## GdLaLiTe₃ (space group Cmcm, No. 63)
DFT-PBE results
density ρ: 6.27 g/cm3
decomposition energy (negative if stable): 32 meV atom⁻¹
atomization energy per atom: 4.18 eV/atom
N(E_F): 1.03 per eV per atom

## Gd2Cl7 (space group P1)
DFT (r2SCAN) results
density ρ: 3.83 g/cm3
decomposition energy (negative if stable): 143 meV atom⁻¹
atomization energy per atom: 4.09 eV/atom